Simulation summary

compound, space group, system, theory, remark, result
CoFe6Ni4Pt, Cm, "neutral V_Fe center (site 3 of 6), 36-atom supercell", DFT-HSE06, "doubtful: the cells may be in different spin or electronic states, so their differences needn't come from the stated change", density of states within about 0.4 eV of the Fermi level 0.340 states/eV per atom; spin polarisation near the Fermi level -36.05 %; net spin moment of the cell 68.75 μB; largest spin moment on one atom 3.409 μB
Sr5Zn2, C2/c, -, SG4, -, density of states within about 0.4 eV of the Fermi level 1.181 states/eV per atom
Hf2ZrSnSe8, P2/m, "neutral Se vacancy (site 4 of 4), 24-atom cell", optB88-vdW, -, density of states within about 0.4 eV of the Fermi level 0.397 states/eV per atom
TiNiAl2, P3m1, -, DFT-HSE06, -, density of states within about 0.4 eV of the Fermi level 0.360 states/eV per atom
Hf4NiSi, P4/mcc, "Al substituting for Ni, 1 in 4", DFT-PBEsol, -, density of states within about 0.4 eV of the Fermi level 0.935 states/eV per atom
Ba2BiCaO6, R-3, "Cd_Ca center, substitution level 1/4", DFT-HSE06, -, density of states within about 0.4 eV of the Fermi level 0.606 states/eV per atom
NbMoSe2Te2, P-6m2, "Sb substituting for Nb, 1 in 4", DFT-PBEsol, -, density of states within about 0.4 eV of the Fermi level 0.441 states/eV per atom
Ba2Pt6AlP, R-3m, "neutral Ba interstitial, 30-atom cell", DFT-HSE06, -, density of states within about 0.4 eV of the Fermi level 0.242 states/eV per atom
AlAu, P-6m2, -, N12, -, density of states within about 0.4 eV of the Fermi level 0.267 states/eV per atom
Y6RuRh5, Cmmm, "neutral Y-on-Rh antisite (site 1 of 3), 36-atom cell", DFT-HSE06, -, density of states within about 0.4 eV of the Fermi level 0.328 states/eV per atom
FeNi7, P4/mmm, "neutral V_Fe center, 32-atom supercell", DFT-PBEsol, -, density of states within about 0.4 eV of the Fermi level 1.308 states/eV per atom; spin polarisation near the Fermi level -58.47 %; net spin moment of the cell 25.45 μB; largest spin moment on one atom 2.815 μB
C5Ge3Si6Sn2, Pm, "neutral V_Si center (site 3 of 6), 32-atom supercell", DFT-r2SCAN, -, density of states within about 0.4 eV of the Fermi level 0.153 states/eV per atom
GeN3Ti4, P6_3/mmc, "In_Ge center, In doping level: 25%", DFT-HSE06, -, density of states within about 0.4 eV of the Fermi level 0.329 states/eV per atom
PtAuGa2, P-3m1, "neutral Pt vacancy, 36-atom cell", DFT-HSE06, -, density of states within about 0.4 eV of the Fermi level 0.320 states/eV per atom
LiNiSc2, P4/mmm, -, DFT-r2SCAN, -, density of states within about 0.4 eV of the Fermi level 0.757 states/eV per atom
Pd8SeZn2, P4/mmm, "P_Se center, substitution level 1/4", DFT-PBEsol, -, density of states within about 0.4 eV of the Fermi level 0.669 states/eV per atom